DFT results

According to r2SCAN meta-GGA, Cd4HgZnS6 (P3m1) (on the lattice of Cd4HgZnSe6) has a frequency of the lowest Γ-point optical mode (negative values denote imaginary frequencies) of 24.35 1/cm.
According to DFT-LDA, K3RbSeTe (#160) has an average electron effective mass of 0.28 m_0.
At the PET-OMat-S (machine-learned potential) level, Hf2MnRh (#123) shows a heat of formation of -0.6 eV atom⁻¹.
At the r2SCAN meta-GGA level, Ta2NbAsN2 (#38) (remark: without LO-TO splitting) shows a highest phonon wavenumber at q = 0 (without LO–TO splitting) of 510 1/cm.
According to r2SCAN+D3(BJ)-ATM+SOC, La4PAsSb2 (#10) (uniaxial [001] strain of +1%, laterally clamped) has a density of states within about 0.2 eV of the Fermi energy of 0.082 states/eV per atom.
At the DFT-LDA level, Mg3Zn2Se5 (#119) (remark: doubtful: it includes the strain energy of another functional's geometry) shows a heat of formation of -1.0 eV atom⁻¹.
At the SevenNet-0 (machine-learned potential) level, In3Al2AsSb4 (#160) (biaxial ε∥ = +2%, (10-10) plane) shows a strain energy Es of 4.883 meV/atom and an avg. in-plane stress (+ = tension) of 1.196 GPa.
According to MACE-MPA-0 (machine-learned potential), InGaPSb (#156) (remark: without LO-TO splitting) has a highest phonon wavenumber at q = 0 (without LO–TO splitting) of 316 1/cm.
According to r2SCAN meta-GGA, CaGeF4 (Amm2) has an average electron effective mass of 0.58 m_0.
According to PET-OMat-S (machine-learned potential), Ge4SSe2Te (#65) has a volume per atom of 23 Å3/atom.
According to r2SCAN+D3(BJ), FeS (iron(II) sulfide) (#129) (+1% uniaxial strain parallel to [100]) has a density of states within about 0.2 eV of the Fermi energy of 0.447 states/eV per atom, a mean Fermi velocity ⟨vF⟩ of 3.563 10⁵ m/s, a strain energy Es of 0.353 meV/atom and an axial stress under uniaxial loading (tensile positive) of 0.840 GPa.
At the HSE06 hybrid DFT level, LaYBi2 (#166) (biaxial ε∥ = +0.5%, (10-10) plane) shows a density of states within about 0.2 eV of the Fermi energy of 0.097 states/eV per atom, a strain energy Es of 0.515 meV/atom and an avg. in-plane stress (+ = tension) of 0.481 GPa.
According to HSE12s, Mg3Hg3Se5Te (P3m1) has a theoretical VBM–CBM gap of 0.2 eV.
At the DFT (PBEsol) level, Cu3PdNi4 (R-3m) shows a c13 of 119.6 GPa, a c33 of 354.8 GPa, a c44 of 65.02 GPa, a largest normal-mode wavenumber at the simulation cell's Brillouin-zone center of 310.1 1/cm, a maximum site-projected spin moment of 0.440 μ_B and an energy of mixing ΔE_mix (reference states: PdNi and CuNi, both in space group R-3m) of 1.364 meV/atom.
According to HSE06+BSE, Na2HfF6 (sodium hexafluorohafnate) (#189) has an exciton binding energy (lowest direct state) of 2.459 eV, a lowest bright exciton energy of 7.983 eV and an index of refraction n at a wavelength of 589 nm accounting for electron-hole attraction of 1.589.
At the SOGGA11 level, AgCuZnSiSe4 (#82) shows an average electron effective mass of 0.12 m_0.